Simulation summary

| Crystal | Space group | Functional | Result |
|---|---|---|---|
| La$_3$Mg$_2$Pd$_2$Si$_4$ | Immm | r2SCAN meta-GGA | average atomic basin volume of lanthanum from Bader analysis 22.6 Å^3; average atomic basin volume of magnesium from Bader analysis 6.9 Å^3; average atomic basin volume of palladium from Bader analysis 23.9 Å^3; average atomic basin volume of silicon from Bader analysis 28.4 Å^3 |
| C$_{12}$H$_{16}$ClCuN$_4$O$_5$ | P$\bar{1}$ | r2SCAN+rVV10 | average atomic basin volume of nitrogen from Bader analysis 11.1 Å^3; average atomic basin volume of hydrogen from Bader analysis 6.3 Å^3; average atomic basin volume of copper from Bader analysis 13.6 Å^3; average atomic basin volume of carbon from Bader analysis 9.8 Å^3; average atomic basin volume of oxygen from Bader analysis 17.3 Å^3; average atomic basin volume of chlorine from Bader analysis 5.5 Å^3 |
| La$_6$Ni$_4$RuAl$_3$Sn | P$\bar{6}$m2 | r2SCAN meta-GGA | average atomic basin volume of lanthanum from Bader analysis 24.4 Å^3; average atomic basin volume of nickel from Bader analysis 20.0 Å^3; average atomic basin volume of ruthenium from Bader analysis 23.2 Å^3; average atomic basin volume of aluminum from Bader analysis 16.3 Å^3; average atomic basin volume of tin from Bader analysis 42.0 Å^3 |
| YPdCu$_2$Ga$_4$ | R$\bar{3}$m | r2SCAN meta-GGA | average atomic basin volume of yttrium from Bader analysis 16.5 Å^3; average atomic basin volume of palladium from Bader analysis 17.6 Å^3; average atomic basin volume of copper from Bader analysis 14.7 Å^3; average atomic basin volume of gallium from Bader analysis 16.8 Å^3 |
| CeInSiS4 | P-1 | r2SCAN+rVV10 | average atomic basin volume of cerium from Bader analysis 20.1 Å^3; average atomic basin volume of indium from Bader analysis 28.7 Å^3; average atomic basin volume of silicon from Bader analysis 5.4 Å^3; average atomic basin volume of sulfur from Bader analysis 29.8 Å^3 |
| Hg$_3$(AsO$_4$)Br | P2$_1$3 | r2SCAN meta-GGA | average atomic basin volume of mercury from Bader analysis 20.6 Å^3; average atomic basin volume of arsenic from Bader analysis 7.7 Å^3; average atomic basin volume of oxygen from Bader analysis 14.0 Å^3; average atomic basin volume of bromine from Bader analysis 29.5 Å^3 |
| LaCoSi$_3$ | I4mm | r2SCAN meta-GGA | average atomic basin volume of lanthanum from Bader analysis 19.6 Å^3; average atomic basin volume of cobalt from Bader analysis 14.7 Å^3; average atomic basin volume of silicon from Bader analysis 16.5 Å^3 |
| Y$_{13}$Ru$_2$ | P$\bar{1}$ | r2SCAN meta-GGA | average atomic basin volume of yttrium from Bader analysis 28.4 Å^3; average atomic basin volume of ruthenium from Bader analysis 44.3 Å^3 |